formula & symmetry & method & result \\
\hline
CsLiNpBr6 & P-31c & r2SCAN+U & first-neighbor distance r(Li–Br) 2.77 Å; first-neighbor distance r(Np–Br) 2.78 Å; first-neighbor distance r(Cs–Br) 3.64 Å \\
Sc$_8$C$_3$S$_4$F & R-3m, No. 166 & r2SCAN & first-neighbor distance r(Sc–C) 2.31 Å; first-neighbor distance r(Sc–F) 2.47 Å; first-neighbor distance r(Sc–S) 2.51 Å \\
Ba$_5$P$_3$H & P6$_3$/mcm, No. 193 & r2SCAN+rVV10 & first-neighbor distance r(Ba–H) 2.98 Å; first-neighbor distance r(Ba–P) 3.19 Å \\
Ta$_2$MoS$_6$ & C2/m, No. 12 & r2SCAN+rVV10 & first-neighbor distance r(Ta–S) 2.36 Å; first-neighbor distance r(Mo–S) 2.46 Å \\
Rb$_2$NaTl$_3$Br$_6$ & C2/m, No. 12 & r2SCAN+rVV10 & first-neighbor distance r(Na–Br) 3.01 Å; first-neighbor distance r(Tl–Br) 3.25 Å; first-neighbor distance r(Rb–Br) 3.34 Å \\
BaMg4Ag2Zn & R-3m & r2SCAN & first-neighbor distance r(Mg–Zn) 2.70 Å; first-neighbor distance r(Mg–Ag) 2.75 Å; first-neighbor distance r(Ba–Mg) 3.69 Å \\
Sc4Sb2AsSe & P2/m & r2SCAN & first-neighbor distance r(Sc–As) 2.75 Å; first-neighbor distance r(Sc–Se) 2.80 Å; first-neighbor distance r(Sc–Sb) 2.88 Å \\
rocksalt PbSe & - & r2SCAN+rVV10 & first-neighbor distance r(Pb–Se) 3.07 Å \\